Calculated properties

ordered In₀.₆Al₀.₄As₀.₂Sb₀.₈ [I-4m2, No. 119], (100) slab, 8.9 Å thick film / HSE06 hybrid DFT / theoretical band gap E_g 1.1 eV
InSr₂SbO₆ [C2/m, No. 12], neutral vacant O site (4-fold site), 30-atom supercell, elemental reference states / MACE-MPA-0+D3(BJ) (machine-learned potential) / defect formation enthalpy ΔH_f 4.1 eV
Ba3CaAg4Se2Te2F4 [I4mm] / DFT (PBEsol) / ΔH_mix relative to Ba₂Ag₂SeTeF₂ (P4mm) and Ca₂Ag₂SeTeF₂ (P4mm) 14.08 meV atom⁻¹
Pt₂W [Cmcm, No. 63] / DFT (PBEsol) / electronic DOS in a window of about ±0.2 eV centered on the Fermi energy 0.421 states/eV per atom
Sn₂TiS₂Se₄ [C2/m, No. 12], atomically thin sheet, 2L / r²SCAN+SOC / ionization energy 5.9 eV
FeAgS₂O₈ [C2/m, No. 12], Mn incorporated on the Fe sublattice, on 1 of 4 sublattice sites / HSE06 hybrid DFT (remark: not the ground state) / theoretical maximum bandgap in the neighbourhood of the Fermi energy 1.949 eV / theoretical E_LUMO − E_HOMO 1.949 eV / net magnetic moment of the simulation cell (spin only) 19 Bohr magnetons / highest spin magnetic moment among all atomic sites 4.215 Bohr magnetons
InBiBa₂Se₅ [Cmc2₁, No. 36], Ti incorporated on the Bi sublattice, dopant: Ti, 25% / DD-r²SCANH / theoretical maximum bandgap in the neighbourhood of the Fermi energy 1.676 eV / theoretical E_LUMO − E_HOMO 1.676 eV / net magnetic moment of the simulation cell (spin only) 1 Bohr magnetons / highest spin magnetic moment among all atomic sites 0.913 Bohr magnetons; vs measured: undoped InBiBa2Se5 (Cmc21): band gap 1.4 eV
K₂B₂S₇ [P-1, No. 2], Sr incorporated on the K sublattice, on 1 of 8 sublattice sites / r²SCAN+D4 (remark: doubtful) / theoretical maximum bandgap in the neighbourhood of the Fermi energy 1.023 eV
PdRuAs [F-43m, No. 216], (110) slab, 6.1 Å thick film / DFT (PBEsol) / WF 4.9 eV
PtTa [Pmma, No. 51], (001) slab, 19.9 Å thick film / rev-vdW-DF2 / WF 4.4 eV
Ni₇Fe₂Y₂La [C2, No. 5] / PBEsol+DMFT / theoretical band gap E_g 0.0 eV
ZrTiTa2Sn2Te12 [P1] / rev-vdW-DF2 (remark: doubtful: it includes the strain energy of another functional's geometry) / heat of formation -0.4 eV/atom
GaNi₁₄W [P4/mmm, No. 123], neutral vacant Ni site (site 3 of 5), 32-atom supercell, elemental reference states / DFT (PBEsol) / defect formation enthalpy ΔH_f 2.0 eV
Ga₂Te₅ (digallium pentatelluride) [I4/m, No. 87], Ta incorporated on the Ga sublattice, on 1 of 8 sublattice sites / r2SCAN meta-GGA / a 8.150 Å / lattice parameter c 6.967 Å / average distance from the impurity site to the 4 nearest atoms 2.714 Å / relative variation of the volume per atom 1.001 %
ordered Hg₀.₅Zn₀.₅S [Pmc2₁, No. 26], Cu incorporated on the Zn sublattice, on 1 of 8 sublattice sites / r²SCAN+D4 / theoretical maximum bandgap in the neighbourhood of the Fermi energy 0.850 eV / theoretical E_LUMO − E_HOMO 0.000 eV
hcp Sn [P63/mmc], (0001) surface, 5.3 Å film / HSE12 (remark: doubtful) / WF 4.2 eV; vs measured: Sn (β, I41/amd): work function 4.39 eV (photoelectric threshold)
ordered Cd₀.₂Hg₀.₈Se₀.₄Te₀.₆ [I-4m2, No. 119], (100) slab, 4.5 Å thick film / HSEsol / theoretical lowest direct bandgap 1.768 eV
Bi₂Pb₂S₅ [P-3m1, No. 164], atomically thin sheet, 2L / DFT-LDA / ionization energy 6.3 eV
Ca₂NCl (calcium nitride chloride) [P6₃/mmc, No. 194], neutral vacant Cl site, 32-atom supercell, elemental reference states / DFT (PBEsol) / defect formation enthalpy ΔH_f 4.5 eV
Co₇Nb₅Ta [R3m, No. 160] / TASK (remark: doubtful: the cells may be in different spin or electronic states, so their differences needn't come from the stated change) / electronic DOS in a window of about ±0.4 eV centered on the Fermi energy 1.145 states/eV per atom
ZrSe₂Br₂ [P-1, No. 2] / PET-MAD-S 1.6+D3(BJ) (machine-learned potential) / bulk modulus K 22 GPa
geikielite (magnesium metatitanate) [R-3, No. 148], Cu incorporated on the Ti sublattice, on 1 of 14 sublattice sites / r²SCAN0 / net magnetic moment of the simulation cell (spin only) 1 Bohr magnetons
Sn₂GaPtBa [I4mm, No. 107] / HSE06 hybrid DFT / elastic stiffness coefficient c33 110.7 GPa / elastic stiffness coefficient c44 34.89 GPa / Hill-averaged Poisson ratio 0.286
GaZnCo₂Ir₂Ti₂ [P-4m2, No. 115] / r²SCAN+rVV10 / electronic DOS in a window of about ±0.4 eV centered on the Fermi energy 0.341 states/eV per atom / spin polarization near the Fermi level 53.36 % / highest spin magnetic moment among all atomic sites 1.086 Bohr magnetons
AlLiRb₂F₆ [P-3m1, No. 164], (11-20) slab, 8.8 Å thick film / HSE06 hybrid DFT / avg. NN distance r_NN 1.998 Å / film thickness measured between the outermost atomic centers 8.323 Å / minimum interatomic distance 1.802 Å
Ga₉Ag₂Mg₃ [C2/m, No. 12], In incorporated on the Ag sublattice, on 1 of 4 sublattice sites / r2SCAN meta-GGA / electronic DOS in a window of about ±0.4 eV centered on the Fermi energy 0.309 states/eV per atom
Al₃Fe₄ [I4/mmm, No. 139], (101) slab, 8.7 Å thick film / DFT (PBEsol) / surface energy per unit area 2.4 J/m2
Al₅NiLa₃ [P31m, No. 157], neutral vacant Al site (6-fold site), 27-atom supercell, elemental reference states / DFT (PBEsol) / defect formation enthalpy ΔH_f 1.9 eV
ordered CaCuAs₀.₅Sb₀.₅ [P-6m2, No. 187] / HSE06 hybrid DFT (remark: doubtful) / theoretical lowest direct bandgap 0.600 eV
Sc4GaN5 [Immm], (010) surface, 4.5 Å film / HSE06 hybrid DFT / conduction band minimum below the vacuum level 2.2 eV
InCu₂LaO₄ [P-3m1, No. 164], (11-20) slab, 3.6 Å thick film / HSE06 hybrid DFT / theoretical band gap E_g 2.5 eV
Cu₆Ag [Immm, No. 71], (110) slab, 4.2 Å thick film / DFT-LDA (remark: doubtful) / electronic DOS in a window of about ±0.2 eV centered on the Fermi energy 0.351 states/eV per atom